Simulation summary

r2SCAN+rVV10 run on C14H19N2O2 (Cc) finished: conduction-band density-of-states effective mass = 8.1 m_0, N_c at 300 K = 5.8e+20 cm⁻³, energy of the next same-spin conduction band above the lowest conduction band = 0.00 eV, spin splitting between the conduction band edges = 1.14 eV, effective hole mass = 34 m_0, m_h* (DOS) = 10 m_0
r2SCAN run on AlIr2Sr2 (C2/c) finished: magnitude of C_Q(Al) = 10.9 MHz, maximum aluminum nuclear quadrupole resonance (NQR) frequency = 3.01 MHz
r2SCAN+rVV10 run on ordered Cs0.5K0.5InI4 (R-3) finished: computed lowest direct bandgap = 2.91 eV, computed energy gap including spin-orbit interaction = 2.62 eV
r2SCAN run on YHfP2 (R-3m) finished: spectral position of the reflectivity minimum = 700 nm, reflectance at the dip = 27 %
r2SCAN run on GaPtY (Pnma) finished: real part ε_1 of the complex permittivity for 633 nm light = -2.2, imaginary dielectric function ε_2(633 nm) = 13
r2SCAN+U run on Pu2CaBa3O9 (P321) finished: total magnetic moment per atom = 0.00 μB per atom
HSE06 run on CsCu2GeF8 (C2/m) finished: computed lowest direct bandgap = 0.56 eV
r2SCAN run on AlHfRh2 (I4/mmm) finished: average atomic basin volume of rhodium from Bader analysis = 20.7 Å³, average atomic basin volume of hafnium from Bader analysis = 12.1 Å³, average atomic basin volume of aluminum from Bader analysis = 7.8 Å³